formula, symmetry, system, theory, remark, result
Ti3NbAl2C2, P3m1, "point defect B_C (next to 6 Ti), 1 in 8", PBE, -, cell length a 3.082 Å; cell length c 13.87 Å; mean dopant–neighbour distance over the 6 closest atoms 2.163 Å; relative change in volume per atom 0.905 %
tetragonal tungsten silicide, I4/mmm, "(001) surface, 7.8 Å film", PBE, doubtful: it includes the strain energy of another functional's geometry, surface energy 2.45 J/m^2
MoTiS3Te, P3m1, -, PBEsol, -, largest on-site spin moment 0.219 μ_B
NbW2, Cmmm, "(010) surface, 6.8 Å film", PBE, -, mean nearest-neighbour distance 2.737 Å; vertical distance between the film's topmost and bottommost nuclei 4.639 Å; closest atom–atom distance 2.699 Å
LiGe2N3, Cmc2_1, "point defect C_N (4-fold site), 1 in 18", HSE06@PBE, -, computed highest occupied to lowest unoccupied eigenvalue gap 2.014 eV; total spin moment per cell 1 μ_B; largest on-site spin moment 0.233 μ_B
CdSnS3, R3m, "2D sheet, 3 layers", PBE+D3(BJ), -, energy of cleavage 0.47 J/m^2
L10 AgPd, -, -, LDA, -, K_0 177 GPa
Ca6BiSiN2, Fm-3m, "neutral point defect V_Ca, 40-atom cell", r2SCAN, -, density of electronic states g(E) within roughly 0.4 eV on either side of the Fermi level 0.588 states/eV per atom
LiPd2Sn, Fm-3m, "neutral Pd vacancy, 32-atom cell", r2SCAN, -, average displacement of first-nearest-neighbor atoms away from the defect site -0.096 Å; maximum host-atom displacement 0.140 Å
Pb3S2Se, Immm, -, LDA, doubtful: the gap is so narrow that the bands may be inverted, hole effective mass (harmonic mean over directions) 0.091 m_e
TiNbCN, P4/mmm, "neutral point defect Ti_Nb, 32-atom cell", PBE, -, density of electronic states g(E) within roughly 0.4 eV on either side of the Fermi level 0.385 states/eV per atom
In4GaAs4Sb, R3m, -, PBEsol, -, lowest q = 0 optical phonon frequency ν_opt (minus sign if imaginary) 29.14 cm⁻¹
ZrO2, Pca21, "(100) surface, 7.9 Å film", HSE06@PBE, "doubtful: the cells may differ in a second way, such as a distortion that only some of them made, so their differences needn't come from the stated change", IP 8.53 eV
In5GaTe6, -, 2D sheet, HSE06@PBE, -, IP 5.73 eV
Ba2TaSnO6, P4/mmm, -, LDA, -, density of electronic states g(E) within roughly 0.4 eV on either side of the Fermi level 0.155 states/eV per atom
Mg3ZnO4, R-3m, "(11-20) surface, 6.0 Å film", MACE-MPA-0 (machine-learned potential), -, surface energy 1.83 J/m^2
K2Mg3Ga3, R3m, "neutral point defect V_Mg (next to 4 Ga, 4 K and 6 Mg), 32-atom cell, from the pure elements", PBEsol, -, ΔE_f 0.07 eV
Hf3Si3P8, Imm2, "neutral point defect V_P (site 3 of 4), 28-atom cell", LDA, -, density of electronic states g(E) within roughly 0.4 eV on either side of the Fermi level 0.360 states/eV per atom
ScGaAlN3, I4mm, "point defect S_N (next to 1 Al, 1 Ga and 4 Sc), under -2% of biaxial strain in the (001) plane, 6.67% S", revTPSS, -, computed highest occupied to lowest unoccupied eigenvalue gap 0.000 eV
Sn2Si3C4Ge, Cm, "neutral Ge-on-Sn antisite (next to 3 C and 1 Ge), 30-atom cell", rSCAN, -, density of electronic states g(E) within roughly 0.4 eV on either side of the Fermi level 0.130 states/eV per atom
NiAl3, R-3m, "(11-20) surface, 7.2 Å film", r2SCAN+rVV10, -, density of electronic states g(E) within roughly 0.2 eV on either side of the Fermi level 0.451 states/eV per atom
W4Se5Te3, P1, "neutral point defect Se_W (site 3 of 4), 24-atom cell", rVV10, -, computed highest occupied to lowest unoccupied eigenvalue gap 0.000 eV
Ba2H3NSe6, P-62m, -, PBE, -, atomic volume 25.1 Å3/atom
PtPdGeSi, Pmn2_1, "(100) surface, 5.4 Å film", optB88-vdW, -, density of electronic states g(E) within roughly 0.2 eV on either side of the Fermi level 0.490 states/eV per atom